Formula; System; Theory; Remark; Quadrupole coupling C_Q of ⁷¹Ga [MHz]; Field-gradient asymmetry η
InGaZnO4 (amorphous); "Ga atom (bonded to 4 O; 3.99 Å from the defect) at interstitial H (charge -1; as H on metal; nearest metals Ga at 1.8 Å, In at 2.0 Å, Zn at 2.3 Å, Ga at 2.9 Å and In at 3.2 Å)"; DFT (r2SCAN); "such values missed their lab check; a learned potential made the glass; usually not the lowest form at this charge; includes a lasting rearrangement of the glass"; -13.7; 0.74